Calculated properties

| Crystal | Symmetry | System | Method | Remark | Result |
|---|---|---|---|---|---|
| amorphous In-Ga-O with In:Ga = 1:1 | - | H on metal at an O vacancy holding two H (charge 0) | DFT (r2SCAN) | such values missed their lab check, which had only other elements; a learned potential made the glass; some sites include a lasting rearrangement of the glass | ²H nuclear quadrupole coupling constant C_Q (mean absolute value, 16 sites) 0.063 MHz; lowest absolute value of C_Q(²H) across 16 sites 0.028 MHz; unsigned quadrupolar coupling C_Q of the ²H nucleus, greatest value among 16 sites 0.098 MHz; 1σ scatter of absolute ²H C_Q values over 16 sites 0.019 MHz; site-averaged ²H quadrupolar coupling magnitude abs(C_Q) over 4 sites bonded to 2 In 0.043 MHz; mean ²H abs(C_Q), 5 sites bonded to 1 In and 1 Ga 0.068 MHz |
| isolated slab with 6 metal-atom layers built from bulk P21/c ZrO2 in the (-111) orientation | - | 2 substitutional Dy (Zr site, second cation layer) and 1 V_O per 44 Å² supercell, clean slab | PBEsol on r²SCAN+rVV10 geometries | not checked against measurements; includes a move of the O vacancy to the surface | incorporation energy per Dy dopant from C-type Dy2O3, with monoclinic ZrO2 as by-product 0.123 eV per Dy; Δ(E_vac,near − E_vac,far) on doping (faces near to and far from the dopants) -0.38 eV |
| tetragonal SrTiO3 | - | point defect Pd_Ti, total magnetic moment 0 μB for q = 0 and 1 μB for q = -1 | hybrid DFT (HSE06) | depends on the cell's size; may include a distortion of the host itself | mass-weighted atomic displacement between the relaxed 0 and -1 charge states 2.12 amu^½ Å; max. atomic displacement, 0/-1 0.19 angstrom |
| MgO | Fm-3m | B_Mg-B_Mg pair, charge +2, Ci symmetry, local vibrational mode: the 4th highest of 8, shared by the defect's B and B | DFT (r2SCAN) | - | kinetic energy distribution (KED) fraction for one of the two B atoms in the defect 0.38; modal KE fraction on the other defect B 0.36; fraction of the mode's kinetic energy on an O atom 1.41 Å from the defect's B (larger fraction of 2 such atoms) 0.05; proportion of the vibrational mode's kinetic energy carried by an O neighbour 1.41 Å away from the B of the defect (lesser share of 2 such neighbours) 0.05; fraction of the mode's kinetic energy on an O atom 1.42 Å from the defect's B (larger fraction of 2 such atoms) 0.05; proportion of the vibrational mode's kinetic energy carried by an O neighbour 1.42 Å away from the B of the defect (lesser share of 2 such neighbours) 0.05 |
| Hf0.5Zr0.5O2 (polar orthorhombic Pca2₁) doped with Ba on 3.12% of the cation sublattice and charge-balanced by vacancies on 1.56% of O sites | - | (001) film, +1% biaxial strain, Zr16Hf15BaO63 SQS cell, homogeneous polarization switching via Pbcm with O crossing the cation planes | DFT (LDA) | the same calculation in r2SCAN+rVV10 missed its lab check; real films switch at far lower fields | ideal coercive field from the steepest point of the switching energy profile, forward 16.6 MV/cm; intrinsic switching field from the maximum slope of the energy path, backward 16.7 MV/cm |
| a-In–Ga–Zn–O with cation ratio In:Ga:Zn = 4:1:1 | - | In atom (bonded to 6 O; 2.80 Å from the defect) at interstitial H (charge +1; as a hydroxyl; nearest metals In at 2.7 Å, Zn at 2.7 Å, Zn at 2.8 Å, In at 2.8 Å and In at 2.9 Å) | DFT (r2SCAN) | not checked against measurements; a learned potential made the glass; without the cell's charged background, about 0.2 eV higher per unit of positive charge; with the core hole its sign may differ | In 1s BE shift (initial state only) vs. mean In BE of the defect-free film 0.69 eV; initial-state In 1s core-level shift (CLS) from the same atom's binding energy in the pristine structure 0.04 eV |
| CaF2 | Fm-3m | Na on Ca's site next to interstitial F, in its lowest form at each charge | hybrid DFT (HSE06) | the supercell may bias an open shell's anisotropy; not checked against measurements | (dE_f/dε_∥)_min over orientations, (001) biaxial strain, tension positive, q = +1, EF = E_VBM -158 meV/%; max. slope of formation energy vs. (001) biaxial tensile strain across orientational variants of the defect, q = +1, EF = VBM -103 meV/%; strain sensitivity of the defect formation energy under [110] uniaxial tensile stress, signed minimum over orientations (q = +1, Fermi level at VBM) -44 meV/%; formation energy change per unit tensile strain under [110] uniaxial stress, highest value over orientations, q = +1, EF at the valence band maximum -19 meV/% |
| shorted capacitor of monoclinic (P21/c) ZrO2 (001) between RuAl(110) electrodes | - | 8 cation planes thick, clamped to the polar phase's lattice, twofold axis a along the polar phase's long axis, CsCl-type RuAl strained to fit the film, abrupt single-domain model | PBEsol on r²SCAN+rVV10 geometries | the same calculation in HSE06 missed its lab check | average electron Schottky barrier of the top and bottom interfaces 0.89 eV; (Φp,top + Φp,bottom)/2 2.75 eV |